Ba2AgAuSb2 (Pc), +0.5% uniaxial strain along [100]
functional: DFT (r2SCAN)
unit-cell parameter a: 6.793 angstrom
b: 6.750 angstrom
lattice parameter c: 8.978 angstrom
mass density: 7.171 g/cc
average nearest-neighbor distance ⟨dNN⟩: 3.052 angstrom
minimum distance from Sb to its nearest neighbors: 2.757 angstrom

Al2NP (R3m)
functional: DFT (LDA)
atomic volume: 15 Å³ per atom

SrNiSn2Ge (I4mm)
functional: DFT (PBEsol)
remark: without LO-TO splitting
highest phonon wavenumber at q = 0 (without LO–TO splitting): 253 1/cm

Pd9InSb2 (P-3m1)
functional: hybrid DFT (HSE06)
ΔEf: -0.6 eV atom⁻¹